Calculated properties

Task: estimate the DFT (PBEsol) result for cubic barium titanate in #221 (+0.75% biaxial strain parallel to (001)).
Answer: E$_{strain}$ 1.339 meV per atom and avg. in-plane stress (+ = tension) 2.544 GPa

Task: estimate the RPBE+D3 result for lithium fluoride (LiF) (+1% biaxial strain parallel to (001)).
Answer: E$_{strain}$ 0.129 meV per atom and avg. in-plane stress (+ = tension) 0.975 GPa

Task: estimate the DFT (PBEsol) result for alpha-cesium chloride (-0.5% biaxial strain parallel to (111)).
Answer: E$_{strain}$ 0.177 meV per atom and avg. in-plane stress (+ = tension) -0.166 GPa

Task: estimate the DFT (PBE) result for CrTiHfN$_3$ in #156 ((0001) biaxial strain, ε$_∥$ = +2%, ε$_⊥$ = 0) (remark: doubtful).
Answer: E$_{strain}$ 14.77 meV per atom

Task: estimate the PET-MAD-S 1.6 (machine-learned potential) result for ScInB$_2$O$_6$ in #148 (uniaxial [1-100] strain of -2.4%).
Answer: E$_{strain}$ 4.421 meV per atom and uniaxial stress (tension positive) -5.716 GPa

Q: What does DFT (PBEsol) give for PZT 50/50 (Pb$_2$ZrTiO$_6$) in #107 (-0.8% biaxial strain parallel to (001))?
A: The E$_{strain}$ is 1.182 meV per atom and the avg. in-plane stress (+ = tension) is -1.742 GPa.

Q: What does rev-vdW-DF2 give for GaInPSb in #160 (uniaxial [0001] strain of -0.8%)?
A: The E$_{strain}$ is 0.594 meV per atom and the uniaxial stress (tension positive) is -0.744 GPa.

Q: What does EAM (force field) give for FePtNi$_2$ in #10 (+0.75% biaxial strain parallel to (010))?
A: The E$_{strain}$ is 0.504 meV per atom and the avg. in-plane stress (+ = tension) is 0.897 GPa.

Task: estimate the MACE-MPA-0 (machine-learned potential) result for Hf$_2$TiWO$_8$ in #47 (uniaxial [100] strain of +2.4%).
Answer: E$_{strain}$ 5.794 meV per atom and uniaxial stress (tension positive) 6.363 GPa

Q: What does DFT (PBE) give for AlN in F-43m (+2.4% uniaxial strain along [111])?
A: The E$_{strain}$ is 7.641 meV per atom and the uniaxial stress (tension positive) is 9.561 GPa.

Q: What does CHGNet 0.3.0 (machine-learned potential) give for a free-standing 2D crystal of WSSe (ε$_{biax}$ = -0.8% in plane)?
A: The E$_{strain}$ is 1.836 meV per atom and the mean in-plane 2D stress (positive = tensile) is -1.044 N/m.

Task: estimate the DFT (PBEsol) result for chalcopyrite copper gallium diselenide (+2.4% biaxial strain parallel to (001)).
Answer: E$_{strain}$ 6.070 meV per atom and avg. in-plane stress (+ = tension) 1.849 GPa

Task: estimate the rigid-ion Morse (force field) result for MgZnO2 in P3m1 (+3% biaxial strain in the (11-20) plane, other dimensions held).
Answer: E$_{strain}$ 17.53 meV per atom and avg. in-plane stress (+ = tension) 7.428 GPa

Q: What does MACE-MPA-0 (machine-learned potential) give for CdZrNi$_2$In in #65 (uniaxial [001] strain of +0.5%) (remark: doubtful: it relaxed to a cell whose proportions differ from the given one's by over 8%)?
A: The E$_{strain}$ is 0.068 meV per atom and the uniaxial stress (tension positive) is 0.201 GPa.

Q: What does PBE+D3(BJ) give for Bi$_6$TeSe$_5$ in #156 (-1% biaxial strain parallel to (0001))?
A: The E$_{strain}$ is 1.459 meV per atom and the avg. in-plane stress (+ = tension) is -0.771 GPa.

Task: estimate the PET-OMAD-S (machine-learned potential) result for ordered In$_{0.625}$Ga$_{0.375}$Te in #5 (-0.8% biaxial strain parallel to (100)).
Answer: E$_{strain}$ 0.657 meV per atom and avg. in-plane stress (+ = tension) -0.468 GPa

Task: estimate the PET-MAD-S 1.6 (machine-learned potential) result for ordered Mg$_{0.75}$Zn$_{0.25}$O in #221 (uniaxial [111] strain of +1.2%).
Answer: E$_{strain}$ 1.394 meV per atom and uniaxial stress (tension positive) 3.892 GPa

Q: What does PET-OMat-S (machine-learned potential) give for AuCu$_6$ in #166 (uniaxial [0001] strain of -0.5%)?
A: The E$_{strain}$ is 0.159 meV per atom and the uniaxial stress (tension positive) is -0.787 GPa.

Q: What does PET-MAD-S 1.6+D3(BJ) (machine-learned potential) give for sinoite (disilicon dinitride oxide) (uniaxial [100] strain of -1.2%)?
A: The E$_{strain}$ is 1.399 meV per atom and the uniaxial stress (tension positive) is -3.211 GPa.

Task: estimate the DFT (PBE) result for a sheet of Al2BN3 (-1% biaxial strain in its plane).
Answer: E$_{strain}$ 6.456 meV per atom and mean in-plane 2D stress (positive = tensile) -2.622 N/m

Task: estimate the DFT (PBE) result for CuAu-ordered In$_{0.5}$Ga$_{0.5}$Sb ((001) biaxial strain, ε$_∥$ = +1%, ε$_⊥$ = 0).
Answer: E$_{strain}$ 1.819 meV per atom and avg. in-plane stress (+ = tension) 0.846 GPa

Q: What does PET-MAD-S 1.6 (machine-learned potential) give for zinc selenide (ZnSe) ((001) biaxial strain, ε$_∥$ = +3.6%, ε$_⊥$ = 0)?
A: The E$_{strain}$ is 22.82 meV per atom and the avg. in-plane stress (+ = tension) is 4.131 GPa.

Q: What does EAM (force field) give for PtCuAl$_3$ in #156 (+2% biaxial strain parallel to (0001))?
A: The E$_{strain}$ is 5.424 meV per atom and the avg. in-plane stress (+ = tension) is 2.627 GPa.

Task: estimate the rigid-ion Morse (force field) result for ordered Ge$_{0.25}$Si$_{0.75}$O$_2$ in #5 ((001) biaxial strain, ε$_∥$ = +1%, ε$_⊥$ = 0).
Answer: E$_{strain}$ 0.417 meV per atom and avg. in-plane stress (+ = tension) 0.445 GPa

Q: What does SevenNet-0 (machine-learned potential) give for Y$_3$LuO$_6$ in #146 ((0001) biaxial strain, ε$_∥$ = +3.6%, ε$_⊥$ = 0)?
A: The E$_{strain}$ is 41.88 meV per atom and the avg. in-plane stress (+ = tension) is 11.80 GPa.

Task: estimate the SevenNet-0 (machine-learned potential) result for ordered Zr$_{0.5}$Ti$_{0.5}$Si$_2$ in #38 (-1.2% biaxial strain parallel to (001)).
Answer: E$_{strain}$ 3.129 meV per atom and avg. in-plane stress (+ = tension) -2.683 GPa

Q: What does rev-vdW-DF2 give for Ge$_2$OF$_2$ in #12 (-1% biaxial strain parallel to (001))?
A: The E$_{strain}$ is 0.671 meV per atom and the avg. in-plane stress (+ = tension) is -0.276 GPa.

Task: estimate the MACE-MPA-0 (machine-learned potential) result for TaWN$_2$ in #44 (applied [100]–[001] shear of +4.5%).
Answer: E$_{strain}$ 9.201 meV per atom and τ$_{shear}$ 6.424 GPa

Q: What does DFT (PBE) give for InGaAlN$_3$ in #156 (-1.5% biaxial strain parallel to (11-20))?
A: The E$_{strain}$ is 6.924 meV per atom and the avg. in-plane stress (+ = tension) is -7.100 GPa.

Task: estimate the PET-OMAD-S (machine-learned potential) result for GeSi$_2$O$_6$ in #5 (uniaxial [001] strain of -1%).
Answer: E$_{strain}$ 0.338 meV per atom and uniaxial stress (tension positive) -0.855 GPa

Task: estimate the r2SCAN meta-GGA result for Pb$_2$ZrHfO$_6$ in #25 ((001) biaxial strain, ε$_∥$ = +2%, ε$_⊥$ = 0).
Answer: E$_{strain}$ 11.38 meV per atom and avg. in-plane stress (+ = tension) 6.401 GPa

Task: estimate the PET-OMAD-S (machine-learned potential) result for hexagonal Ta5Si3 in P63/mcm (+1% biaxial strain in the (0001) plane).
Answer: E$_{strain}$ 4.218 meV per atom and avg. in-plane stress (+ = tension) 4.248 GPa